According to r2SCAN on r2SCAN+rVV10 geometries, a surface Mo atom (bonded to O, H and 10 Mo; 1.2 Å below the adsorbate-free surface's top heavy atom; one of 2 alike) beside reacted SiH4 (split into SiH3 (on O) and H (on Mo)) on O-covered Mo(110) (0.50 ML, threefold sites, 2×1) (0.89 nm⁻² coverage) (remark: other products may be lower) has a Bader charge of Mo (ground state) of 0.47 e and a Bader charge of Mo (with the core hole, counting its charge) of 0.02 e.